First-principles data

Task: estimate the r²SCAN+U+rVV10 shifted to the HSE06 gap result for Tl2CaMnBr6 (#148).
Answer: long-wavelength index of refraction 1.99, high-frequency dielectric constant 3.98, n(589 nm) 2.06, long-wavelength refractive-index anisotropy 0.039, birefringence at a wavelength of 589 nm 0.043 and Abbe number V_d 23

Task: estimate the r²SCAN+rVV10 shifted to the HSE06 gap result for GeSeS (#14).
Answer: long-wavelength index of refraction 2.46, high-frequency dielectric constant 6.07, n(589 nm) 2.63, long-wavelength refractive-index anisotropy 0.133, birefringence at a wavelength of 589 nm 0.127 and Abbe number V_d 11

Task: estimate the r²SCAN+rVV10 shifted to the HSE06 gap result for K2SiO2(OH)2·5H2O (#4).
Answer: long-wavelength index of refraction 1.49, high-frequency dielectric constant 2.21, n(589 nm) 1.50, long-wavelength refractive-index anisotropy 0.010, birefringence at a wavelength of 589 nm 0.010 and Abbe number V_d 80

Q: What does r²SCAN shifted to the HSE06 gap give for Li2Pb3US6 (#12)?
A: The long-wavelength index of refraction is 2.61, the high-frequency dielectric constant is 6.83, the n(589 nm) is 2.79, the long-wavelength refractive-index anisotropy is 0.136, the birefringence at a wavelength of 589 nm is 0.178 and the direct absorption edge (α = 1 μm⁻¹) is 2.37 eV.

Q: What does r²SCAN shifted to the HSE06 gap give for Ba2NdSbO6 (#225) (remark: 4f levels left out)?
A: The long-wavelength index of refraction is 1.94, the high-frequency dielectric constant is 3.77, the n(589 nm) is 1.97, the Abbe number V_d is 42, the direct absorption edge (α = 1 μm⁻¹) is 6.30 eV and the calculated absorption onset energy minus bandgap is 0.60 eV.

Task: estimate the r²SCAN shifted to the HSE06 gap result for Na4MgTeO6 (#5).
Answer: long-wavelength index of refraction 1.69, high-frequency dielectric constant 2.87, n(589 nm) 1.72, long-wavelength refractive-index anisotropy 0.018, birefringence at a wavelength of 589 nm 0.019 and Abbe number V_d 42

Task: estimate the r²SCAN shifted to the HSE06 gap result for YGe2TaO8 (I-4m2).
Answer: long-wavelength index of refraction 1.95, high-frequency dielectric constant 3.81, n(589 nm) 1.99, long-wavelength refractive-index anisotropy 0.106, birefringence at a wavelength of 589 nm 0.109 and Abbe number V_d 41

Task: estimate the r²SCAN shifted to the HSE06 gap result for Ra3Sc2O5F2 (#139).
Answer: long-wavelength index of refraction 1.91, high-frequency dielectric constant 3.64, n(589 nm) 1.94, long-wavelength refractive-index anisotropy 0.017, birefringence at a wavelength of 589 nm 0.020 and Abbe number V_d 39

Q: What does r²SCAN shifted to the HSE06 gap give for potassium dinitramide (#14)?
A: The long-wavelength index of refraction is 1.70, the high-frequency dielectric constant is 2.88, the n(589 nm) is 1.74, the long-wavelength refractive-index anisotropy is 0.337, the birefringence at a wavelength of 589 nm is 0.384 and the Abbe number V_d is 20.

Q: What does r²SCAN shifted to the HSE06 gap give for BaH2P2O6·2H2O (#20)?
A: The long-wavelength index of refraction is 1.62, the high-frequency dielectric constant is 2.62, the n(589 nm) is 1.63, the long-wavelength refractive-index anisotropy is 0.035, the birefringence at a wavelength of 589 nm is 0.034 and the Abbe number V_d is 65.

Q: What does r²SCAN shifted to the HSE06 gap give for SrF3 (#63)?
A: The long-wavelength index of refraction is 1.77, the high-frequency dielectric constant is 3.15, the n(589 nm) is 1.94, the long-wavelength refractive-index anisotropy is 0.635, the birefringence at a wavelength of 589 nm is 0.913 and the Abbe number V_d is 4.8.

Task: estimate the r²SCAN shifted to the HSE06 gap result for yttrium oxyborate (#36).
Answer: long-wavelength index of refraction 1.88, high-frequency dielectric constant 3.54, n(589 nm) 1.91, long-wavelength refractive-index anisotropy 0.028, birefringence at a wavelength of 589 nm 0.030 and Abbe number V_d 53

Q: What does r²SCAN+U shifted to the HSE06 gap give for BaCaVO(PO4)2 (P21/c)?
A: The long-wavelength index of refraction is 1.74, the high-frequency dielectric constant is 3.02, the n(589 nm) is 1.76, the long-wavelength refractive-index anisotropy is 0.086, the birefringence at a wavelength of 589 nm is 0.092 and the Abbe number V_d is 51.

Q: What does r²SCAN shifted to the HSE06 gap give for GeOSe (#81)?
A: The long-wavelength index of refraction is 2.25, the high-frequency dielectric constant is 5.05, the n(589 nm) is 2.38, the long-wavelength refractive-index anisotropy is 0.090, the birefringence at a wavelength of 589 nm is 0.131 and the direct absorption edge (α = 1 μm⁻¹) is 2.78 eV.

Task: estimate the r²SCAN+U shifted to the HSE06 gap result for Ca8ZnCo3Si8O28 (P-4).
Answer: long-wavelength index of refraction 1.69, high-frequency dielectric constant 2.85, n(589 nm) 1.71, long-wavelength refractive-index anisotropy 0.001, birefringence at a wavelength of 589 nm 0.000 and Abbe number V_d 54

Q: What does r²SCAN shifted to the HSE06 gap give for Sc3AlO6 (Cmc21)?
A: The long-wavelength index of refraction is 1.96, the high-frequency dielectric constant is 3.82, the n(589 nm) is 1.99, the long-wavelength refractive-index anisotropy is 0.026, the birefringence at a wavelength of 589 nm is 0.027 and the Abbe number V_d is 43.

Task: estimate the r²SCAN shifted to the HSE06 gap result for In2O(AsO4) (#2).
Answer: long-wavelength index of refraction 2.05, high-frequency dielectric constant 4.21, n(589 nm) 2.16, long-wavelength refractive-index anisotropy 0.188, birefringence at a wavelength of 589 nm 0.306 and Abbe number V_d 11

Task: estimate the r²SCAN shifted to the HSE06 gap result for yttrium scandate (#194).
Answer: long-wavelength index of refraction 1.92, high-frequency dielectric constant 3.68, n(589 nm) 1.95, long-wavelength refractive-index anisotropy 0.005, birefringence at a wavelength of 589 nm 0.004 and Abbe number V_d 43

Q: What does r²SCAN+rVV10 shifted to the HSE06 gap give for Rb(N2)(N3) (Pmmn)?
A: The long-wavelength index of refraction is 1.64, the high-frequency dielectric constant is 2.70, the n(589 nm) is 1.68, the long-wavelength refractive-index anisotropy is 0.500, the birefringence at a wavelength of 589 nm is 0.532 and the Abbe number V_d is 25.

Task: estimate the r²SCAN+U+rVV10 shifted to the HSE06 gap result for Na6FeBr2Cl6 (Fm-3m).
Answer: long-wavelength index of refraction 1.64, high-frequency dielectric constant 2.69, n(589 nm) 1.66, Abbe number V_d 42, direct absorption edge (α = 1 μm⁻¹) 5.29 eV and calculated absorption onset energy minus bandgap 1.32 eV

Task: estimate the r²SCAN shifted to the HSE06 gap result for dicalcium ruthenate (#61).
Answer: long-wavelength index of refraction 2.39, high-frequency dielectric constant 5.72, n(589 nm) 3.26, long-wavelength refractive-index anisotropy 0.247, birefringence at a wavelength of 589 nm 1.202 and direct absorption edge (α = 1 μm⁻¹) 2.09 eV

Task: estimate the r²SCAN+rVV10 shifted to the HSE06 gap result for ordered Cs1.5K0.5AuBi (#6).
Answer: long-wavelength index of refraction 2.85, high-frequency dielectric constant 8.10, n(589 nm) 3.86, long-wavelength refractive-index anisotropy 0.564, birefringence at a wavelength of 589 nm 1.595 and direct absorption edge (α = 1 μm⁻¹) 1.63 eV

Task: estimate the r²SCAN+rVV10 shifted to the HSE06 gap result for Tl2ThI2Br4 (#12).
Answer: long-wavelength index of refraction 2.07, high-frequency dielectric constant 4.29, n(589 nm) 2.15, long-wavelength refractive-index anisotropy 0.035, birefringence at a wavelength of 589 nm 0.041 and Abbe number V_d 19

Q: What does r²SCAN+U shifted to the HSE06 gap give for Li2Co(CO3)2 (#14)?
A: The long-wavelength index of refraction is 1.53, the high-frequency dielectric constant is 2.34, the n(589 nm) is 1.55, the long-wavelength refractive-index anisotropy is 0.077, the birefringence at a wavelength of 589 nm is 0.080 and the Abbe number V_d is 52.

Q: What does r²SCAN shifted to the HSE06 gap give for CsRu(SO4)2 (#148)?
A: The long-wavelength index of refraction is 1.74, the high-frequency dielectric constant is 3.03, the n(589 nm) is 1.78, the long-wavelength refractive-index anisotropy is 0.029, the birefringence at a wavelength of 589 nm is 0.045 and the direct absorption edge (α = 1 μm⁻¹) is 2.73 eV.

Q: What does r²SCAN+rVV10 shifted to the HSE06 gap give for C8H5F (#14)?
A: The long-wavelength index of refraction is 1.81, the high-frequency dielectric constant is 3.26, the n(589 nm) is 1.87, the long-wavelength refractive-index anisotropy is 0.437, the birefringence at a wavelength of 589 nm is 0.501 and the Abbe number V_d is 17.

Q: What does r²SCAN shifted to the HSE06 gap give for LuAgO2 (P63/mmc)?
A: The long-wavelength index of refraction is 2.10, the high-frequency dielectric constant is 4.42, the n(589 nm) is 2.17, the long-wavelength refractive-index anisotropy is 0.064, the birefringence at a wavelength of 589 nm is 0.081 and the Abbe number V_d is 22.

Q: What does r²SCAN+U shifted to the HSE06 gap give for Pb2PaMoO6 (#12)?
A: The long-wavelength index of refraction is 2.51, the high-frequency dielectric constant is 6.31, the n(589 nm) is 2.77, the long-wavelength refractive-index anisotropy is 0.075, the birefringence at a wavelength of 589 nm is 0.175 and the direct absorption edge (α = 1 μm⁻¹) is 2.05 eV.

Task: estimate the r²SCAN shifted to the HSE06 gap result for K2Ir(IO3)6 (#148).
Answer: long-wavelength index of refraction 2.09, high-frequency dielectric constant 4.37, n(589 nm) 2.18, long-wavelength refractive-index anisotropy 0.011, birefringence at a wavelength of 589 nm 0.017 and direct absorption edge (α = 1 μm⁻¹) 2.39 eV

Q: What does r²SCAN+rVV10 shifted to the HSE06 gap give for Rb2Sb4S7 (P21/c)?
A: The long-wavelength index of refraction is 2.77, the high-frequency dielectric constant is 7.65, the n(589 nm) is 3.35, the long-wavelength refractive-index anisotropy is 0.523, the birefringence at a wavelength of 589 nm is 1.045 and the direct absorption edge (α = 1 μm⁻¹) is 2.17 eV.

Task: estimate the r²SCAN+rVV10 shifted to the HSE06 gap result for BaCaMnTe3 (#63).
Answer: long-wavelength index of refraction 2.54, high-frequency dielectric constant 6.46, n(589 nm) 2.82, long-wavelength refractive-index anisotropy 0.043, birefringence at a wavelength of 589 nm 0.116 and direct absorption edge (α = 1 μm⁻¹) 2.56 eV

Task: estimate the r²SCAN+U shifted to the HSE06 gap result for Sr2BiFeO6 (#87).
Answer: long-wavelength index of refraction 2.29, high-frequency dielectric constant 5.22, n(589 nm) 2.50, long-wavelength refractive-index anisotropy 0.063, birefringence at a wavelength of 589 nm 0.104 and direct absorption edge (α = 1 μm⁻¹) 2.56 eV